ReSeTe in P-1 by rev-vdW-DF2 => ΔHf -0.22 eV/atom
AsS4Sc4 in C2/m by HSEsol => D(E) averaged from about 0.2 eV below to about 0.2 eV above EF 0.201 states/eV per atom
Ti2V3Fe in R-3m by HSEsol => theoretical band gap 0.00 eV
Ge4Ni in P3121, -1% biaxial strain in the (0001) plane by PBEsol+DMFT => highest long-lived on-site d-electron moment in the paramagnetic (PM) phase 0.032 μB, maximum equal-time d-shell moment 0.999 μB, m*/m_band 1.067
Cu7Rh2 in Fmmm by SevenNet-l3i5 (machine-learned potential) (remark: without LO-TO splitting) => highest Γ-point phonon frequency 237 cm⁻¹
AgCNO in P21/m by PBEsol+D3(BJ) => theoretical minimum direct energy gap 3.084 eV
Pb4S2SnTe3 in I4mm, -1.6% biaxial strain in the (001) plane by DFT (r2SCAN) => theoretical minimum direct energy gap 0.170 eV
As3La2NiRh4 in P-4m2 by hybrid DFT (HSE06) => theoretical band gap 0.00 eV
Ni2SbTi in Fm-3m by DFT (r2SCAN) (remark: doubtful: it includes the strain energy of another functional's geometry) => ΔHf -0.37 eV/atom
Br5ClCs2Ti in I4mm by DFT (r2SCAN) => unit-cell parameter a 7.591 Å, unit-cell parameter c 10.77 Å, ρ 4.007 g/cm^3, mean nearest-neighbor separation 2.768 Å
Ce4CuIn2Pt3 in Amm2 by MS1 => theoretical band gap 0.00 eV
CoNi2Si3V3 in P3m1 by SevenNet-0 (machine-learned potential) => atomic volume 13.7 A^3/atom
Al2GaP3 in P3m1 by hybrid DFT (HSE06) => theoretical minimum direct energy gap 2.946 eV
GeSnC in I41md by DFT (r2SCAN) => ΔHf 0.79 eV/atom
Pb2C in Fm-3m by optB86b-vdW => D(E) averaged from about 0.2 eV below to about 0.2 eV above EF 0.141 states/eV per atom
BiCsInK in R3m by AK13 => directional harmonic mean hole mass ⟨1/mh*⟩⁻¹ 1.158 m0